Computed values

| Formula | Space group | System | Method | Remark | Smallest-magnitude principal value of the ¹⁷⁷Hf hyperfine tensor [MHz] | ¹⁷⁷Hf HFC principal value Aii (second largest in magnitude) [MHz] | ¹⁷⁷Hf principal hyperfine coupling constant (largest in magnitude) [MHz] |
|---|---|---|---|---|---|---|---|
| monoclinic HfO₂ | P2₁/c | (Al_Hf + W_Hf) complex, charge -2, spin 3/2, about C1 symmetry, nucleus: Hf with 7 O at 2.03 to 2.27 Å, 3.12 Å from the atom with the most spin | HSE06 | hardly checked against measurements for such a metal; the isotropic part lacks core polarization | 6.35 | 6.54 | 6.91 |